Calculated properties

* ordered Mg$_{0.5}$Cd$_{0.5}$Te (No. 115): r²SCAN V/N 34.5 A^3/atom